Computed values

DFT (LDA) predicts that Al2ScYN4 [Pmm2] ((001) biaxial strain, ε_∥ = -3%, ε_⊥ = 0) (remark: doubtful) has a conduction-band effective mass of 0.31 m_e.
DFT (LDA) gives BAl3As4 [Amm2] a conduction-band effective mass of 0.13 m_e.
DFT (LDA) predicts that Cu3K3As2 [R-3m] ((0001) in-plane biaxial strain of -3%) has a conduction-band effective mass of 0.22 m_e.
DFT-PBEsol gives MgBaS2 [R-3m] a conduction-band effective mass of 0.42 m_e.
DFT (LDA) gives Al4Ga3As7 [R3m] (+1.5% shear strain between [1-100] and [0001]) a conduction-band effective mass of 0.05 m_e.
SCAN gives Al2GaInO6 [R3] ((0001) in-plane biaxial strain of -1.2%) a conduction-band effective mass of 0.34 m_e.
DFT-PBEsol gives ordered ZnSe0.8Te0.2 [Imm2] a conduction-band effective mass of 0.09 m_e.
SCAN gives LaNbO4 [I41/a] (+4.5% shear strain between [110] and [001]) (remark: doubtful) a conduction-band effective mass of 2.78 m_e.